At the rMS-RPBEl level, HfZr2(10-10) surface (P6/mmm) (8.6 Å thick film) shows a density of states within about 0.2 eV of the Fermi level of 1.265 states/eV per atom. According to r2SCAN, SrIn5(10-10) surface (P6/mmm) (9.0 Å thick film) has a density of states within about 0.2 eV of the Fermi level of 0.426 states/eV per atom. According to r2SCAN, V3CrMn (Cmcm) has a density of states within about 0.2 eV of the Fermi level of 0.655 states/eV per atom. At the rev-vdW-DF2 level, a (110) surface slab of YPd2Sn (thickness ~7 Å, Au replacing the outermost Pd atoms) shows a density of states within about 0.2 eV of the Fermi level of 0.441 states/eV per atom. According to r2SCAN, ordered Mg0.5Zn2.5Hf2(110) surface (P4/mmm) (6.9 Å thick film) has a density of states within about 0.2 eV of the Fermi level of 0.736 states/eV per atom. At the HSEsol+SOC level, the (110) surface of LaRhP (I41md) (5.8 Å film) shows a density of states within about 0.2 eV of the Fermi level of 0.438 states/eV per atom. At the BEEF-vdW level, a (010) surface slab of Ag5Cu (~8 Å slab cut parallel to {11-20} of the hexagonal parent structure, with Au occupying the outermost Ag sites) shows a density of states within about 0.2 eV of the Fermi level of 0.279 states/eV per atom. At the r2SCAN level, TiTaW(11-20) surface (P3m1) (4.5 Å thick film) shows a density of states within about 0.2 eV of the Fermi level of 1.510 states/eV per atom. According to r2SCAN, Ru3RhAl4(110) surface (P4/mmm) (4.2 Å thick film) has a density of states within about 0.2 eV of the Fermi level of 1.063 states/eV per atom. At the r2SCAN level, a (100) film of Ti2ZnAl3 (about 8 Å thick (on the ordered crystal's own axes)) shows a density of states within about 0.2 eV of the Fermi level of 0.531 states/eV per atom. According to PBEsol, a (100) film of AgCu7 (about 7 Å thick, with Rh for the outermost Ag) has a density of states within about 0.2 eV of the Fermi level of 0.383 states/eV per atom. According to HSE12s, Co2Pd2Ni(11-20) surface (R3m) (6.5 Å thick film) (remark: doubtful: the run may have ended in a false, metastable or unconverged electronic or spin state) has a density of states within about 0.2 eV of the Fermi level of 0.219 states/eV per atom, a spin polarisation near the Fermi level of 7.64 % and a largest spin moment on one atom of 2.410 μB. According to MS-B86bl, CaCu2Al2 (I4/mmm) (remark: doubtful) has a density of states within about 0.2 eV of the Fermi level of 0.444 states/eV per atom. At the r2SCAN+D3(BJ) level, a two-dimensional structure of PtPd3Se8 (C2/m) (2L) shows a density of states within about 0.2 eV of the Fermi level of 0.335 states/eV per atom. According to r2SCAN, Mn3Fe3Ni4(110) surface (P4/mmm) (3.5 Å thick film) has a density of states within about 0.2 eV of the Fermi level of 0.716 states/eV per atom, a spin polarisation near the Fermi level of -67.92 % and a largest spin moment on one atom of 3.941 μB. At the MS1 level, MoCu(110) surface (P4/mmm) (5.4 Å thick film) shows a density of states within about 0.2 eV of the Fermi level of 1.448 states/eV per atom. According to r2SCAN, a (10-11) surface slab of BaGa3 (approximately 7 Å thick) has a density of states within about 0.2 eV of the Fermi level of 0.604 states/eV per atom. At the r2SCAN level, LaYZn2In2(11-20) surface (P-3m1) (9.3 Å thick film) shows a density of states within about 0.2 eV of the Fermi level of 0.680 states/eV per atom. According to HSE06, Ti4NbRu5(110) surface (P4/mmm) (8.7 Å thick film) has a density of states within about 0.2 eV of the Fermi level of 0.505 states/eV per atom. At the rev-vdW-DF2 level, Nb2W3Mo4(10-10) surface (P-3m1) (7.7 Å thick film) shows a density of states within about 0.2 eV of the Fermi level of 0.861 states/eV per atom. According to LDA, CoAuCuSn3(10-10) surface (P-3m1) (3.5 Å thick film) has a density of states within about 0.2 eV of the Fermi level of 0.875 states/eV per atom. At the HISS level, NiAl5(110) surface (P4/mmm) (7.9 Å thick film) (remark: doubtful) shows a density of states within about 0.2 eV of the Fermi level of 0.349 states/eV per atom. According to r2SCAN, the (10-10) surface of Sr2Ag6In (P-3m1) (15.9 Å film) (remark: doubtful) has a density of states within about 0.2 eV of the Fermi level of 0.338 states/eV per atom. At the LDA level, ScZr4Cu(101) surface (P4/mmm) (12.3 Å thick film) shows a density of states within about 0.2 eV of the Fermi level of 1.244 states/eV per atom. At the PBEsol level, the (100) surface of BaFeP (P4/nmm) (13.3 Å film) shows a density of states within about 0.2 eV of the Fermi level of 0.901 states/eV per atom. According to r2SCAN, SrLaCu2Sb2 (P-3m1) has a density of states within about 0.2 eV of the Fermi level of 0.342 states/eV per atom. At the HSE06 level, Ni4Al(001) surface (I4/m) (3.5 Å thick film) shows a density of states within about 0.2 eV of the Fermi level of 0.684 states/eV per atom. According to HSE06, Mg3NiIn3Ge2 (P-62m) has a density of states within about 0.2 eV of the Fermi level of 0.202 states/eV per atom. At the HSE06 level, Ca6AuSb2(10-10) surface (P-62m) (7.1 Å thick film) shows a density of states within about 0.2 eV of the Fermi level of 0.516 states/eV per atom. At the HSE06 level, the (10-10) surface of PdNiIn3 (P-3m1) (7.7 Å film) shows a density of states within about 0.2 eV of the Fermi level of 0.351 states/eV per atom. According to LDA, CsCo2S2 (I4/mmm) has a density of states within about 0.2 eV of the Fermi level of 0.851 states/eV per atom, a spin polarisation near the Fermi level of 32.22 % and a largest spin moment on one atom of 0.665 μB. At the HSE06 level, Ni4AgAl5(110) surface (P4/mmm) (4.1 Å thick film) (remark: doubtful) shows a density of states within about 0.2 eV of the Fermi level of 0.412 states/eV per atom.